Calculated properties

PBE gives the (10-10) Pb4S3Se surface [R-3m] (6.1 Å film) an ionization potential of 4.55 eV. revPBE predicts that the (010) Pb5Se2Te3 surface [C2/m] (6.3 Å film) has an ionization potential of 4.25 eV. LDA predicts that a sheet of MnBi2Se2Te2 [R-3m] (2 layers) has an ionization potential of 5.13 eV. LDA predicts that the (110) Na3Cl2Br surface [I4/mmm] (5.7 Å film) has an ionization potential of 6.98 eV. rev-vdW-DF2 predicts that an atomically thin sheet of PtSSe [P2_1/m] (2 layers) has an ionization potential of 5.45 eV. HSE06@PBE predicts that a sheet of ZrNBr [Pmmn] (2 layers) has an ionization potential of 7.04 eV. r2SCAN+rVV10 gives the (010) surface of KCNS [Pbcm] (16.4 Å film) an ionization potential of 6.19 eV. WC predicts that the (11-20) surface of SnSiGe2 [R3m] (4.1 Å film, hydrogen-capped) has an ionization potential of 4.96 eV. r2SCAN gives an atomically thin sheet of WS2 an ionization potential of 5.92 eV. RPBE predicts that the (110) zinc-blende SiGe surface (9.9 Å film, hydrogen-capped) has an ionization potential of 4.52 eV. LDA gives the (11-20) surface of Sn2SiGe3 [P3m1] (6.3 Å film, hydrogen-capped) an ionization potential of 4.56 eV. r2SCAN+D3(BJ)-ATM gives the (11-20) surface of SnGe3 [R3m] (6.4 Å film, hydrogen-capped) an ionization potential of 4.81 eV.